Crystal & Symmetry & System & Method & Remark & Result \\
\hline
Zn2PN3 & Cmc21 & - & DFT-HSE06 & - & electron complexity factor (HSE06) 1; HSE06 electron effective mass along the lightest direction 0.32 m_0; largest principal electron effective mass (HSE06) 0.39 m_0; minimum same-k energy spacing from the lowest conduction band to the next near the conduction band minimum in HSE06 1.89 eV; assured electron Fermi-surface complexity factor Nv*K* at the HSE06 level 1; assured electron DOS mass mde calculated with the HSE06 hybrid functional 0.34 m_0 \\
Rb2CdSiSe4 & I-42m & - & DFT-r2SCAN & - & volume per atom 29.5 Å³/atom \\
TaCo2B2 & C2/m & - & DFT-r2SCAN & - & modulus of elasticity in shear 158 GPa; tensile modulus 394 GPa \\
Ga24Ge5O46(CO2) & P2/m & - & r2SCANh & - & heat of formation -1.96 eV per atom \\
SrEr2Se4 & Pnma & - & r2SCAN+rVV10 & - & volume per atom 26.8 Å³/atom \\
InAsTe & Pnma & - & r2SCAN+rVV10 & - & heat of formation -0.24 eV per atom \\
MgFeIr & Cmcm & - & DFT-r2SCAN & - & magnetic moment 0.00 μB/atom \\
(1 0 1) ScGeO surface & P4/nmm & - & DFT-r2SCAN & - & H2 adsorption energy ΔE_ads in the molecular state from r2SCAN -0.11 eV \\
(0 1 0) Ag2CdSiSeS3 surface & P1 & - & DFT-r2SCAN & - & surface energy γ 0.37 J/m2 \\
(0 0 1) Ag2SiS3 surface & P2_1/c & - & r2SCAN+rVV10 & - & surface energy γ 0.36 J/m2 \\
Ni2Pt3 & Cmmm & - & DFT-r2SCAN & - & magnetic moment 0.57 μB/atom \\
FeTe8S7O32 & P1 & - & DFT-r2SCAN & - & density ρ 4.11 g/cm³; E_hull (compound itself excluded from the hull) 154 meV atom⁻¹; energy of cohesion 3.85 eV per atom \\
(1 1 0) Ga2TeS2 surface & I4_1md & - & RPBE & relaxed again to a volume 10% larger than its try's & E_ads(C) from RPBE 3.62 eV \\
CaLa2SnO6 & R3 & - & DFT-r2SCAN & - & magnetic moment 0.00 μB/atom \\
ordered Hg0.75Cd0.25Se & Pmn2_1 & - & r2SCAN+rVV10 & - & density ρ 7.40 g/cm³; E_hull (compound itself excluded from the hull) 25 meV atom⁻¹; energy of cohesion 2.14 eV per atom \\
Mn3Co4Ga & I4/mmm & - & DFT-r2SCAN & - & elongation of the crystal's equilibrium form 1; flatness of the equilibrium crystal shape 1.02; ⟨γ⟩_Wulff 2.19 J/m2; 5 nm particle formation energy 0.034 eV per atom; Wulff crystal sphericity 0.96 \\
(0 4 1) Co5Ni7 surface & Cmmm & - & DFT-r2SCAN & - & surface energy γ 2.45 J/m2 \\
Ni7Si16As & Fm-3m & - & DFT-r2SCAN & - & bulk modulus 144 GPa \\
(0 3 1) HfVW surface & Imma & - & DFT-r2SCAN & - & workfunction 3.63 eV \\
Mg2Ir & I4/mmm & - & DFT-r2SCAN & - & magnetic moment 0.00 μB/atom \\
(2-1-12) BaSb2O6 surface & P-31m & - & DFT-r2SCAN & - & surface energy γ 0.95 J/m2 \\
MnGa2O4 & Fd-3m & - & DFT-HSE06 & - & static dielectric constant 10.6 \\
InS & Pnnm & Ni on In's site & the study of a defect (r2SCAN, against HSE06's band edges) & - & formation energy of the defect with the Fermi level at mid-gap, under growth conditions that favour it 1.72 eV \\
SnTaO3 & C2 & interstitial Cu (Cu_{i}) & the study of a defect (r2SCAN, against HSE06's band edges) & - & formation energy of the defect with the Fermi level at mid-gap, under growth conditions that favour it -0.81 eV; interstitial E_f at EF = Eg/2 (elemental chemical potential) -0.81 eV \\